Computed values

r²SCAN predicts that Ga4Pt3MgCa2 (space group #115) has a resistivity times mean free path along worst axis of 29.9 ×10⁻¹⁶ Ω m². r²SCAN predicts that Ga7Y2 (space group #164) has a unscreened plasma energy of free electrons of 4.85 eV, a least unscreened plasma energy over polarisations of 4.11 eV, a lowest plasmon of 14.17 eV, a plasmonic quality −ε1/ε2 at 633 nm of 0.26, a sunlight absorbed by an opaque piece of 31 % and a daylight through a 10 nm film of 14 %. r²SCAN+rVV10 gives ReHg2F6 (space group #162) a magnetic moment of 0.00 μB/atom. r²SCAN predicts that SnPdY (space group #189) has a states at the Fermi level per eV per atom of its element (Y 4d) of 0.63, a states at the Fermi level per eV per atom of its element (Pd 4d) of 0.39, a states at the Fermi level per eV per atom of its element (Sn 5s) of 0.021 and a states at the Fermi level per eV per atom of its element (Sn 5p) of 0.50. r²SCAN+rVV10 predicts that MgSO3·6H2O (space group #146) has a quadrupole coupling size (S) of 36.0 MHz and a highest NQR line (S) of 18.0 MHz. r²SCAN predicts that Al2Ag5 (space group #71) has a mean Bader charge (Ag) of -0.33 e and a mean Bader charge (Al) of 0.82 e. r²SCAN gives Y2Ni2In3 (space group C2/m) a field gradient Vzz (Y) of -3.31 ×10²¹ V/m², a field gradient's asymmetry (Y) of 0.99, a field gradient Vzz (Ni) of 2.02 ×10²¹ V/m², a field gradient's asymmetry (Ni) of 0.16, a quadrupole coupling size (Ni) of 7.91 MHz and a highest NQR line (Ni) of 3.97 MHz. r²SCAN gives Mg3CrN4 (space group Pmn21) a bulk modulus of 135 GPa. r²SCAN predicts that IrMn4V5 (space group #123) has an absorption of a small sphere in water (400 to 700 nm) of 11 μm²/μm³ and an absorption of a small sphere in water (700 to 1350 nm) of 5.1 μm²/μm³. r²SCAN+rVV10 gives Bi2GaK2Cs (space group #72) a quadrupole coupling size (K) of 3.30 MHz, a highest NQR line (K) of 1.66 MHz, a field gradient Vzz (Ga) of 0.86 ×10²¹ V/m², a field gradient's asymmetry (Ga) of 0.34, a quadrupole coupling size (Ga) of 3.55 MHz and a highest NQR line (Ga) of 1.81 MHz. r²SCAN+U gives SnMnSr3O7 (space group #107) a hole mass (in the ab plane) of 4.2 m_e and a hole mass (along c) of 2.0 m_e. r²SCAN gives Sc3CuSe (space group C2/m) a mean Bader charge (Sc) of 1.10 e, a mean Bader charge (Cu) of -1.69 e and a mean Bader charge (Se) of -1.61 e. r²SCAN gives Rh2DyB2C (space group #139) a field gradient Vzz (Rh) of 12.8 ×10²¹ V/m², a field gradient's asymmetry (Rh) of 0.00, a field gradient Vzz (B) of -1.47 ×10²¹ V/m², a field gradient's asymmetry (B) of 0.00, a quadrupole coupling size (B) of 1.45 MHz and a highest NQR line (B) of 0.724 MHz. r²SCAN predicts that Gd4N2SeS2 (space group #12) has a field gradient Vzz (N) of -1.96 ×10²¹ V/m², a field gradient's asymmetry (N) of 0.18, a quadrupole coupling size (N) of 0.970 MHz, a highest NQR line (N) of 0.772 MHz, a field gradient Vzz (Se) of 5.53 ×10²¹ V/m² and a field gradient's asymmetry (Se) of 0.70. r²SCAN gives Pd5Hf (space group #12) a states at the Fermi level of 0.35 per eV per atom. r²SCAN shifted to the HSE06 gap predicts that TaLaN3 (space group #12) has a refractive index at 589 nm (along b) of 2.86, a refractive index at 589 nm (nearly perpendicular to the ab plane) of 2.91 and a refractive index at 589 nm (at 3° from a) of 3.34. r²SCAN gives NiCoY (space group #187) a formation energy of -0.14 eV/atom. r²SCAN gives Al20V2U (space group #227) an electrons per atom (filled shells, Al 3p) of 2.1 and a band centre from the Fermi level (filled shells, Al 3p) of -4.31 eV. r²SCAN+U predicts that NpKCl5 (space group #15) has a formation energy of -2.13 eV/atom. r²SCAN predicts that Ca4PNSe (space group #63) has a shear modulus of 43.3 GPa, a Young's modulus of 105 GPa, a Poisson ratio of 0.21, a density of 2.96 g/cm³, a hydrostatic bulk modulus of 60.2 GPa and a universal anisotropy index of 0.20. r²SCAN+rVV10 gives hafnium trisulphide (space group #11) a hole mass (along b) of 0.41 m_e, a hole mass (along a) of 1.2 m_e and a hole mass (normal to the ab plane) of 5.0 m_e. r²SCAN gives BaAg3F6 (space group Cmmm) an electron mass (along a) of 13 m_e and an electron mass (along b) of 18 m_e. r²SCAN predicts that Rh2NbMg (space group #225) has a plasma frequency of 3.62 eV, a rms Fermi velocity of 3.15 ×10⁵ m/s and a resistivity times mean free path of 12.7 ×10⁻¹⁶ Ω m². r²SCAN gives PtLiIO6 (space group #163) a formation energy of -0.75 eV/atom.